| Crystal | System | Theory | Remark | Result |
|---|---|---|---|---|
| gaseous Mn(CO)(NH3) | name: ammine(carbonyl)manganese | ωB97M-V//ωB97X-D3(BJ) | not checked against measurements; spin-contaminated | adiabatic ionisation potential (AIP) 5.41 eV |
| gaseous ZrF4(CO) | name: carbonyltetrafluorozirconium | CCSD(T)//ωB97X-D3(BJ) | not checked against measurements; DFT may falsely share the charge between the ion's pieces | IE_ad (cation made up of loosely associated fragments) 12.34 eV |
| gaseous CoH(iPr-amd) | name: (N,N'-diisopropylacetamidinato)hydridocobalt | PBE0-D3(BJ)//ωB97X-D3(BJ) | not checked against measurements; a ground state's spin is unsure | adiabatic ionisation potential (AIP) 7.13 eV |
| gaseous Mn(CF3)(CO)4 | name: tetracarbonyl(trifluoromethyl)manganese | ωB97M-V//ωB97X-D3(BJ) | not checked against measurements; far from the other functionals; a ground state's spin is unsure | adiabatic ionisation potential (AIP) 8.23 eV |
| gaseous CrO2(OH)(OtBu) | name: (tert-butoxo)(hydroxo)dioxochromium | PBE0-D3(BJ)//ωB97X-D3(BJ) | not checked against measurements; the double hybrid and the other functionals disagree; the ion is at best metastable | adiabatic ionisation potential (AIP) 9.61 eV |
| gaseous GaH(hmds) | name: (bis(trimethylsilyl)amido)hydridogallium | ωB97M-V//ωB97X-D3(BJ) | not checked against measurements | adiabatic ionisation potential (AIP) 5.83 eV |
| gaseous BCl2(hmds) | name: (bis(trimethylsilyl)amino)dichloroborane | PBE0-D3(BJ)//ωB97X-D3(BJ) | not checked against measurements | adiabatic ionisation potential (AIP) 8.29 eV |
| gaseous SnCl2(hfac) | name: dichloro(hexafluoroacetylacetonato)tin | ωB97M-V//ωB97X-D3(BJ) | not checked against measurements | adiabatic ionisation potential (AIP) 7.50 eV |
| gaseous PtCp2 | name: bis(cyclopentadienyl)platinum | ωB97M-V//ωB97X-D3(BJ) | - | adiabatic ionisation potential (AIP) 5.89 eV |
| gaseous Ru(vtms)(CO)2 | name: dicarbonyl(vinyltrimethylsilane)ruthenium | ωB97M-V//ωB97X-D3(BJ) | not checked against measurements | adiabatic ionisation potential (AIP) 6.46 eV |
| gaseous GaCl(NiPr2) | name: chloro(diisopropylamido)gallium | ωB97M-V//ωB97X-D3(BJ) | not checked against measurements | adiabatic ionisation potential (AIP) 6.47 eV |
| gaseous Rh(NMe2)2 | name: bis(dimethylamido)rhodium | CCSD(T)//ωB97X-D3(BJ) | not checked against measurements; a ground state's spin is unsure | adiabatic ionisation potential (AIP) 6.87 eV; first VDE of the corresponding monoanion 1.14 eV |
| gaseous SeH(NHtBu) | name: (tert-butylamido)hydridoselenium | ωB97M-V//ωB97X-D3(BJ) | not checked against measurements; the ion is at best metastable | adiabatic ionisation potential (AIP) 7.71 eV |
| gaseous Te(NH2)(NEt2) | name: amido(diethylamido)tellurium | PBE0-D3(BJ)//ωB97X-D3(BJ) | not checked against measurements; the ion is at best metastable | adiabatic ionisation potential (AIP) 6.88 eV |
| gaseous TeH(NHtBu) | name: (tert-butylamido)hydridotellurium | r2SCAN-D4//ωB97X-D3(BJ) | not checked against measurements; the ion is at best metastable | adiabatic ionisation potential (AIP) 7.29 eV |